Calculated properties

Within DFT (r2SCAN), the (311) surface of Ba6ZrS8 in No. 225 is found to have a surface energy of 0.61 J/m2.

The (20-21) surface of Mg14AlBi in P-6m2 was studied in DFT (r2SCAN), where its surface energy equals 0.65 J/m2.

The (211) surface of Ba2CaSbO5F in No. 107 was studied in DFT (r2SCAN), where its surface energy equals 1.02 J/m2.

The (101) surface of FeIr4 in No. 87 was studied in DFT (r2SCAN), where its surface energy equals 2.87 J/m2.

The (111) surface of LiAg2F4 in No. 70 was studied in DFT (r2SCAN), where its surface energy equals 0.30 J/m2.

Within DFT (r2SCAN), the (010) surface of MnCoCuGe2 in No. 51 is found to have a surface energy of 1.33 J/m2.

The (001) surface of Cs4Co3F10 in No. 64 was studied in DFT (r2SCAN), where its surface energy equals 0.33 J/m2.

Within DFT (r2SCAN), the (120) surface of ZnAlON in No. 26 is found to have a surface energy of 1.92 J/m2.

Within DFT (r2SCAN), the (111) surface of Mg3InN in Pm-3m is found to have a surface energy of 1.03 J/m2.

Within DFT (r2SCAN), the (001) surface of TaCo2Al5 in No. 139 (spin-paired calculation) is found to have a surface energy of 2.17 J/m2.

Within DFT (r2SCAN), the (001) surface of Ba8Bi4O17 in No. 8 is found to have a surface energy of 0.64 J/m2.

Within DFT (r2SCAN), the (111) surface of MnFe4 in Fmmm is found to have a surface energy of 2.33 J/m2.